Computed values

At the r²SCAN level, the (1 1 1) facet of Ni2NbAl intermetallic in Fm-3m (spin-paired calculation) shows a work function Φ of 4.58 eV.
At the r2SCAN+rVV10 level, GST124 in R3m shows a volume per atom of 31.1 Å^3/atom.
According to r²SCAN, lithium manganese fluoride (Li2MnF4) in Cmmm has a volume per atom of 11.0 Å^3/atom.
At the DD-r2SCANH with spin-orbit coupling level, cesium thallium titanium oxide (CsTlTiO3) in Cmcm shows a theoretical electronic band gap of 4.97 eV.